First-principles data

elemental silicon-I, substitutional K impurity (KSi), neutral, 1 unpaired electron, K relaxed off the site, 1e20 defects/cm³, 300 K, relaxation-time approximation by HSE06 (partly with r²SCAN force constants) + T-matrix and Boltzmann transport (remark: the same calculation in r2SCAN missed its lab check; leaves out scattering by the defect's spin or reorientation; from a small supercell, whose images affect the defect strongly; rough, as an atom is too loosely held to be harmonic) => phonon frequency at 50% cumulative lattice thermal conductivity 1.0 THz, MFP at the 50% point of the phonon thermal conductivity accumulation function 1700 nm
bixbyite indium sesquioxide, Na replacing In (NaIn), C2-symmetric In site, charge -2, no free-carrier scattering, 1e20 defects/cm³, 300 K, relaxation-time approximation by r²SCAN + T-matrix and Boltzmann transport (remark: this method missed its lab check on dopants that give free carriers; the defect's scattering is probably a little low; the change in the bonds probably reaches beyond the atoms calculated) => phonon frequency at 50% cumulative lattice thermal conductivity 1.5 THz, MFP at the 50% point of the phonon thermal conductivity accumulation function 120 nm
diamond-cubic germanium (Fd-3m, #227), substitutional Co impurity (CoGe), neutral, 1 unpaired electron, 1e20 defects/cm³, 300 K, relaxation-time approximation by HSE06 (partly with r²SCAN force constants) + T-matrix and Boltzmann transport (remark: the same calculation in r2SCAN missed its lab check; leaves out scattering by the defect's spin or reorientation; from a small supercell, whose images affect the defect strongly) => phonon frequency at 50% cumulative lattice thermal conductivity 1.1 THz, MFP at the 50% point of the phonon thermal conductivity accumulation function 470 nm
C (Fd-3m), interstitial F, charge -1, no free-carrier scattering, 1e20 defects/cm³, 300 K, relaxation-time approximation by HSE06 (partly with r²SCAN force constants) + T-matrix and Boltzmann transport (remark: the same calculation in r2SCAN missed its lab check on dopants that give free carriers; may not be converged in the phonon mesh; from a small supercell, whose images affect the defect strongly; rough, as an atom is too loosely held to be harmonic) => phonon frequency at 50% cumulative lattice thermal conductivity 9.5 THz, MFP at the 50% point of the phonon thermal conductivity accumulation function 700 nm
ZB indium monophosphide, Ni replacing In (NiIn), charge -1, 2 unpaired electrons, no free-carrier scattering, 1e20 defects/cm³, 300 K, relaxation-time approximation by r²SCAN + T-matrix and Boltzmann transport (remark: this method missed its lab check on dopants that give free carriers; the defect's scattering is probably a little low; leaves out scattering by the defect's spin or reorientation) => phonon frequency at 50% cumulative lattice thermal conductivity 0.99 THz, MFP at the 50% point of the phonon thermal conductivity accumulation function 210 nm
MgO (Fm-3m), V on Mg's site, charge +1, 2 unpaired electrons, no free-carrier scattering, 1e20 defects/cm³, 300 K, relaxation-time approximation by r²SCAN + T-matrix and Boltzmann transport (remark: this method missed its lab check on dopants that give free carriers; the defect's scattering is probably a little low; leaves out scattering by the defect's spin or reorientation) => phonon frequency at 50% cumulative lattice thermal conductivity 6.2 THz, MFP at the 50% point of the phonon thermal conductivity accumulation function 37 nm
rutile GeO2 (P42/mnm), interstitial H, charge +1, no free-carrier scattering, 1e20 defects/cm³, 300 K, relaxation-time approximation by PBEsol (partly with r²SCAN force constants) + T-matrix and Boltzmann transport (remark: the same calculation in r2SCAN missed its lab check on dopants that give free carriers; the defect's scattering is probably a little low) => phonon frequency at 50% cumulative lattice thermal conductivity 3.8 THz, MFP at the 50% point of the phonon thermal conductivity accumulation function 60 nm
3C-SiC (F-43m), Fe on C's site, charge +3, 3 unpaired electrons, Fe relaxed off the site, like an interstitial beside a vacancy, no free-carrier scattering, 1e20 defects/cm³, 300 K, relaxation-time approximation by PBEsol (partly with r²SCAN force constants) + T-matrix and Boltzmann transport (remark: the same calculation in r2SCAN missed its lab check on dopants that give free carriers; the defect's scattering is probably a little low; leaves out scattering by the defect's spin or reorientation; may not be converged in the phonon mesh; from a small supercell, whose images affect the defect strongly) => phonon frequency at 50% cumulative lattice thermal conductivity 1.8 THz, MFP at the 50% point of the phonon thermal conductivity accumulation function 3200 nm